compound & space group & case & method & remark & result \\
\hline
ZrTaSi & I4/mmm & - & PBEsol & - & volume 17.7 Å³ per atom \\
HfAuAl & F-43m & - & r2SCAN & - & lattice constant a 6.237 Å; density 11.02 g/cm³; mean distance to the nearest neighbour 2.701 Å; shortest distance from Au to another atom 2.701 Å \\
BaSrNb4O12 & P2/m & - & HSE06 & doubtful: the cell and its end members may not have kept one structure & energy of mixing from BaNb2O6 and SrNb2O6 in the Pbam structure 3.880 meV/atom \\
HgZn2SeTe2 & Imm2 & uniaxially strained by +1% along [010] & r2SCAN & - & energy relative to the unstrained cell 0.518 meV/atom; uniaxial stress, positive in tension 0.576 GPa \\
AuSnSb & F-43m & - & PBEsol+D3 & without LO-TO splitting & top optical phonon 105 cm⁻¹ \\
ordered Si0.125Ge0.875 & P-4m2 & at 8 GPa & HSE06 & - & lattice constant a 3.887 Å; lattice constant c 10.95 Å; density 5.386 g/cm³; mean distance to the nearest neighbour 2.372 Å; shortest distance from Si to its first shell of neighbours 2.351 Å; longest distance from Si to its first shell of neighbours 2.351 Å \\
Ta3NbW2Cu2 & Pmm2 & - & r2SCAN & - & volume 15.9 Å³ per atom \\
AgBaIrH6 & F-43m & - & PBEsol & - & volume 11.6 Å³ per atom \\